Calculated properties

DFT (LDA) predicts that monoclinic ordered YTa0.5Nb0.5O4 in P2 (remark: doubtful: it includes the strain energy of another functional's geometry) has an E_f of -3.62 eV per atom.
r2SCAN+rVV10 predicts that MnFe2Ni2 in R-3m has an E_f of 0.00 eV per atom.
DFT-PBEsol gives HfV3C4 in R-3m an E_f of -0.58 eV per atom.
DFT-PBEsol predicts that hexagonal As2C6PSe3Zr12 in P-62m has an E_f of -1.22 eV per atom.
MACE-MPA-0 (machine-learned potential) predicts that rhombohedral ordered Zn0.5Cd0.5SnO3 in R3 has an E_f of -1.61 eV per atom.
MS0 predicts that rhombohedral AsMo3P2 in R32 has an E_f of -0.42 eV per atom.
r2SCAN+SOC predicts that orthorhombic BaCa2Sn intermetallic in Cmcm (remark: doubtful: it includes the strain energy of another functional's geometry) has an E_f of -0.55 eV per atom.
PET-OMat-S (machine-learned potential) gives Hf2ScRu4In in P2/m an E_f of -0.56 eV per atom.